Calculated properties

crystal; case; functional; remark; result
B substituting for Si at the Σ3 (111)[1-10] symmetric tilt grain boundary in fluorite NiSi2; one solute atom per 0.88 nm²; GGA-PBEsol; not checked against measurements; Rice-Wang change in the work of separation per solute atom (negative if embrittling) (solute at its most stable site on either fracture surface) -0.35 eV
aluminum at the Σ9 (114)[1-10] symmetric tilt grain boundary in bcc tungsten; solute concentration at the boundary of 1 atom/0.85 nm²; GGA-PBEsol; only its sign in r2SCAN was checked against measurements; Rice-Wang change in the work of separation per solute atom (negative if embrittling) (solute at its most stable site on either fracture surface) -1.33 eV
Co on an Al site at the Σ7 (321)[-111] symmetric tilt grain boundary of CsCl-structured RuAl; solute concentration at the boundary of 1 atom/1.00 nm²; r²SCAN; "not checked against measurements; the host has moments that may be an artifact"; "Rice-Wang change in the work of separation per solute atom (negative if embrittling) (solute left where the cleavage finds it) 0.17 eV; change in the work of separation per area (solute left where the cleavage finds it) 0.03 J/m²; free-surface segregation energy from a substitutional site in bulk RuAl (negative if bound) (solute left where the cleavage finds it) -0.05 eV"
ruthenium substituted on an W site at the coincidence interface of tetragonal WSi2(110) with Si-terminated 3C-polytype SiC(111); one solute atom per 0.71 nm², with SiC strained -1.7% and -2.5% to fit a 4:9 surface-cell match at 0.2° rotation; GGA-PBEsol; "the same calculation in r2SCAN missed its lab check; an idealized interface, with no sites tried inside the SiC"; Rice-Wang change in the work of separation per solute atom (negative if embrittling) (solute on the WSi2 fracture surface) -0.11 eV
grain-boundary B in fcc Cu (Σ17 symmetric tilt, (410) plane, [001] axis); solute concentration at the boundary of 1 atom/0.79 nm²; RPBE; only its sign in r2SCAN was checked against measurements; Rice-Wang change in the work of separation per solute atom (negative if embrittling) (solute at its most stable site on either fracture surface) 0.51 eV
Ca at the bcc Mo Σ5 (210)[001] symmetric tilt GB; solute concentration at the boundary of 1 atom/0.89 nm²; r²SCAN; only its sign was checked against measurements; "Rice-Wang change in the work of separation per solute atom (negative if embrittling) (solute left where the cleavage finds it) -2.00 eV; change in the work of separation per area (solute left where the cleavage finds it) -0.36 J/m²"
Mn replacing Si at the NiSi2(111)/TiN(111) coincidence interface (Si-terminated NiSi2, Ti-terminated TiN); one solute atom per 0.88 nm², with TiN strained -2.8% and -2.8% to fit a 7:12 surface-cell match at 10.9° rotation; r²SCAN; "this method missed its lab check; an idealized interface, with no sites tried inside the TiN; the conductor would break within itself first"; "Rice-Wang change in the work of separation per solute atom (negative if embrittling) (solute on the NiSi2 fracture surface) 0.37 eV; change in the work of separation per area (solute on the NiSi2 fracture surface) 0.07 J/m²"
interstitial B at the metastable form of the coincidence interface of C54 TiSi2(001) with N-terminated wurtzite AlN(000-1); one solute atom per 0.79 nm², matched at 4:9 surface cells, rotated by 0.1°, AlN strained by 2.5% and 1.9%, with a the shortest axis and c the longest; r²SCAN; "this method missed its lab check; an idealized interface, with no sites tried inside the AlN; the clean interface may be only metastable; may not be fully relaxed; the conductor would break within itself first; the fracture surfaces are metastable; includes a transfer of charge that parted faces wouldn't have"; "Rice-Wang change in the work of separation per solute atom (negative if embrittling) (solute on the AlN fracture surface) -2.73 eV; change in the work of separation per area (solute on the AlN fracture surface) -0.56 J/m²"
Mo segregated at the Σ7 (321)[-111] symmetric tilt grain boundary in fcc Ir; solute concentration at the boundary of 1 atom/0.83 nm²; r²SCAN; only its sign was checked against measurements; "Rice-Wang change in the work of separation per solute atom (negative if embrittling) (solute at its most stable site on either fracture surface) -0.24 eV; change in the work of separation per area (solute at its most stable site on either fracture surface) -0.05 J/m²"
silicon at the coincidence-lattice interface of molybdenum (110) with the nitrogen-terminated (0001) face of WC-type TaN; one solute atom per 1.05 nm², with TaN strained 1.4% and -0.7% to fit a 15:14 surface-cell match at 0.4° rotation; r²SCAN; "this method missed its lab check; an idealized interface, with no sites tried inside the TaN; the fracture surfaces are metastable"; "Rice-Wang change in the work of separation per solute atom (negative if embrittling) (solute on the TaN fracture surface) -0.95 eV; change in the work of separation per area (solute on the TaN fracture surface) -0.14 J/m²"
interstitial boron at the coincidence boundary between the (110) face of tetragonal WSi2 and the N-terminated TiN(111) surface; one solute atom per 0.71 nm², with TiN strained 1.2% and 0.4% to fit a 4:9 surface-cell match at 0.2° rotation; r²SCAN; "this method missed its lab check; an idealized interface, with no sites tried inside the TiN; the fracture surfaces are metastable"; "Rice-Wang change in the work of separation per solute atom (negative if embrittling) (solute on the WSi2 fracture surface) -0.14 eV; change in the work of separation per area (solute on the WSi2 fracture surface) -0.03 J/m²"
Mg substituting for Ni at the Σ3 (111)[1-10] symmetric tilt grain boundary in CsCl-type NiAl; one solute atom per 0.57 nm²; GGA-PBEsol; "not checked against measurements; the fracture surfaces are metastable"; Rice-Wang change in the work of separation per solute atom (negative if embrittling) (solute at its most stable site on either fracture surface) -1.95 eV
Si substituting for Rh at the Σ3 (111)[1-10] symmetric tilt grain boundary in CsCl-type RhAl; one solute atom per 0.61 nm²; GGA-PBEsol; "not checked against measurements; the fracture surfaces are metastable"; Rice-Wang change in the work of separation per solute atom (negative if embrittling) (solute at its most stable site on either fracture surface) -1.35 eV
Ru in place of an interfacial Sc atom in the Al3Sc(111)/Ti(0001) coincidence cell; areal solute density 1/0.87 nm⁻², commensurate 1:4 surface cells, θ = 0°, ε(Ti) = -1.6%, -1.6%; r²SCAN; "this method missed its lab check; an idealized interface, with no sites tried inside the Ti; the conductor would break within itself first"; "Rice-Wang change in the work of separation per solute atom (negative if embrittling) (solute on the Ti fracture surface) 2.63 eV; change in the work of separation per area (solute on the Ti fracture surface) 0.49 J/m²"
W substituting for Al at the metastable form of the coincidence interface of RuAl(110) with O-terminated α-quartz SiO2(0001); one solute atom per 1.26 nm², matched at 10:6 surface cells, rotated by 0°, SiO2 strained by 1.1% and -1%; RPBE; "the same calculation in r2SCAN missed its lab check; an idealized interface, with no sites tried inside the SiO2; the partner has distorted; the clean interface may be only metastable; the host has moments that may be an artifact; the interface was relaxed in a higher electronic state; the conductor would break within itself first; the fracture surfaces are metastable; the bare oxygen-rich face may have a lower form"; Rice-Wang change in the work of separation per solute atom (negative if embrittling) (solute on the RuAl fracture surface) 0.07 eV
N segregated at the Σ5 (210)[001] symmetric tilt grain boundary in fcc Ag; solute concentration at the boundary of 1 atom/0.75 nm²; r²SCAN; only its sign was checked against measurements; "Rice-Wang change in the work of separation per solute atom (negative if embrittling) (solute at its most stable site on either fracture surface) -0.11 eV; change in the work of separation per area (solute at its most stable site on either fracture surface) -0.02 J/m²"
Cu-site Zr at the symmetric tilt grain boundary with (112) boundary plane and [1-10] tilt axis in θ-CuAl2; solute concentration at the boundary of 1 atom/0.83 nm²; GGA-PBEsol; "not checked against measurements; may depend strongly on the coverage; the fracture surfaces are metastable"; Rice-Wang change in the work of separation per solute atom (negative if embrittling) (solute left where the cleavage finds it) 0.18 eV
Ni-for-Ir substitution at the Σ5 (310)[001] symmetric tilt grain boundary in IrAl of CsCl type; solute concentration at the boundary of 1 atom/0.85 nm²; r²SCAN; not checked against measurements; "Rice-Wang change in the work of separation per solute atom (negative if embrittling) (solute at its most stable site on either fracture surface) -0.05 eV; change in the work of separation per area (solute at its most stable site on either fracture surface) -0.01 J/m²; free-surface segregation energy from a substitutional site in bulk IrAl (negative if bound) (solute at its most stable site on either fracture surface) -0.29 eV"
interstitial nitrogen at the metastable variant of the coincidence interface of θ-phase CuAl2(001) with Al termination and TaN(0001) with the WC structure and Ta termination; one solute atom per 1.08 nm², with TaN strained 0.1% and -3.7% to fit a 3:15 surface-cell match at 15° rotation; r²SCAN; "this method missed its lab check; an idealized interface, with no sites tried inside the TaN; the clean interface may be only metastable; it's nearly two separate defects in one place; may depend strongly on the coverage; the host has moments that may be an artifact; the conductor would break within itself first; the fracture surfaces are metastable"; "Rice-Wang change in the work of separation per solute atom (negative if embrittling) (solute on the CuAl2 fracture surface) 0.42 eV; change in the work of separation per area (solute on the CuAl2 fracture surface) 0.06 J/m²"
W occupying Sc sites at the coincidence-lattice interface of Al3Sc(111) against N-terminated TaN(0001) (WC structure); one solute atom per 0.87 nm², with TaN strained -1.6% and -1.6% to fit a 1:4 surface-cell match at 0° rotation; GGA-PBEsol; "the same calculation in r2SCAN missed its lab check; an idealized interface, with no sites tried inside the TaN; the conductor would break within itself first; the fracture surfaces are metastable"; Rice-Wang change in the work of separation per solute atom (negative if embrittling) (solute on the Al3Sc fracture surface) -0.68 eV
Cu substituting for Co at the coincidence interface of Si-terminated CoSi2(111) with Si-terminated 3C-SiC(111); one solute atom per 1.10 nm², matched at 9:13 surface cells, rotated by 13.9°, SiC strained by 1.5% and 1.5%; GGA-PBEsol; "the same calculation in r2SCAN missed its lab check; an idealized interface, with no sites tried inside the SiC"; Rice-Wang change in the work of separation per solute atom (negative if embrittling) (solute on the CoSi2 fracture surface) -0.33 eV
Zr at the coincidence interface of Cu(111) with Ta-terminated rock-salt TaN(111); one solute atom per 0.72 nm², matched at 13:9 surface cells, rotated by 13.9°, TaN strained by -2.3% and -2.3%; RPBE; "the same calculation in r2SCAN missed its lab check; an idealized interface, with no sites tried inside the TaN; the partner has distorted; the conductor would break within itself first"; Rice-Wang change in the work of separation per solute atom (negative if embrittling) (solute on the TaN fracture surface) 0.33 eV
Al substituting for Mo at the coincidence interface of tetragonal MoSi2(110) with Si-terminated 3C-SiC(111); one solute atom per 0.71 nm², matched at 4:9 surface cells, rotated by 0.1°, SiC strained by -2% and -2.3%; RPBE; "the same calculation in r2SCAN missed its lab check; an idealized interface, with no sites tried inside the SiC; includes a transfer of charge that parted faces wouldn't have"; Rice-Wang change in the work of separation per solute atom (negative if embrittling) (solute on the SiC fracture surface) -1.18 eV
Sn at the coincidence interface of Cu(001) with TiN(001); one solute atom per 0.83 nm², matched at 13:9 surface cells, rotated by 33.7°, TiN strained by 1.5% and 1.5%; RPBE; "the same calculation in r2SCAN missed its lab check; an idealized interface, with no sites tried inside the TiN"; Rice-Wang change in the work of separation per solute atom (negative if embrittling) (solute on the TiN fracture surface) 0.87 eV
IrAl(110)/SiO2(0001) coincidence interface (α-quartz, O-terminated), Co on Ir site; one solute atom per 1.27 nm², with SiO2 strained 1.4% and -0.6% to fit a 10:6 surface-cell match at 0° rotation; GGA-PBEsol; "the same calculation in r2SCAN missed its lab check; an idealized interface, with no sites tried inside the SiO2; the partner has distorted; the conductor would break within itself first; the fracture surfaces are metastable; the bare oxygen-rich face may have a lower form"; Rice-Wang change in the work of separation per solute atom (negative if embrittling) (solute on the IrAl fracture surface) 0.18 eV
Mn in place of Ni at the NiAl(110)/2L graphene coincidence interface; 1 solute per 1.04 nm², 9:20 surface-cell coincidence, twist 30°, graphene strain 0.8% and -1.2%; rev-vdW-DF2; "the same calculation in r2SCAN missed its lab check; an idealized interface, with no sites tried inside the graphene"; Rice-Wang change in the work of separation per solute atom (negative if embrittling) (solute on the NiAl fracture surface) 0.01 eV
interstitial H at the Al3Sc(111)/N-terminated wurtzite AlN(000-1) coincidence interface; one solute atom per 1.16 nm², with AlN strained 3.2% and 3.2% to fit a 4:13 surface-cell match at 13.9° rotation; RPBE; "the same calculation in r2SCAN missed its lab check; an idealized interface, with no sites tried inside the AlN; on the faces it's nearly two separate defects; the conductor would break within itself first; the fracture surfaces are metastable; includes a transfer of charge that parted faces wouldn't have"; Rice-Wang change in the work of separation per solute atom (negative if embrittling) (solute on the AlN fracture surface) -2.12 eV
Cu in place of an interfacial Al atom in the Al3Sc(111)/Ru(0001) coincidence cell; areal solute density 1/0.87 nm⁻², commensurate 3:13 surface cells, θ = 16.1°, ε(Ru) = 2.7%, 2.7%; r²SCAN; "this method missed its lab check; an idealized interface, with no sites tried inside the Ru; the conductor would break within itself first"; "Rice-Wang change in the work of separation per solute atom (negative if embrittling) (solute on the Al3Sc fracture surface) 0.34 eV; change in the work of separation per area (solute on the Al3Sc fracture surface) 0.06 J/m²"
Ge at the coincidence heterointerface of Cu(111) on Si-terminated 3C-SiC(111); one solute atom per 0.72 nm², with SiC strained -1.4% and -1.4% to fit a 13:9 surface-cell match at 13.9° rotation; r²SCAN; "this method missed its lab check; an idealized interface, with no sites tried inside the SiC; the conductor would break within itself first"; "Rice-Wang change in the work of separation per solute atom (negative if embrittling) (solute on the Cu fracture surface) -0.38 eV; change in the work of separation per area (solute on the Cu fracture surface) -0.08 J/m²"
substitutional C on an Si site at the coincidence interface between tetragonal MoSi2(110) and Ti(0001); areal solute density 1/0.71 nm⁻², commensurate 4:9 surface cells, θ = 0.1°, ε(Ti) = 2.8%, 2.5%; GGA-PBEsol; "the same calculation in r2SCAN missed its lab check; an idealized interface, with no sites tried inside the Ti; a lower structure may exist; a lower, rearranged form isn't counted; the conductor would break within itself first"; Rice-Wang change in the work of separation per solute atom (negative if embrittling) (solute on the MoSi2 fracture surface) 0.72 eV
interstitial F at the coincidence interface of B20 CoSi(001) with two sheets of graphene; 1 solute per 0.77 nm², 4:15 surface-cell coincidence, twist 15°, graphene strain 0.8% and -3%; rev-vdW-DF2; "the same calculation in r2SCAN missed its lab check; an idealized interface, with no sites tried inside the graphene; the interface was relaxed in a higher electronic state"; Rice-Wang change in the work of separation per solute atom (negative if embrittling) (solute on the graphene fracture surface) 2.22 eV
interstitial C at the (112)[1-10] symmetric tilt grain boundary in C11b WSi2; solute concentration at the boundary of 1 atom/0.82 nm²; GGA-PBEsol; not checked against measurements; Rice-Wang change in the work of separation per solute atom (negative if embrittling) (solute at its most stable site on either fracture surface) -1.33 eV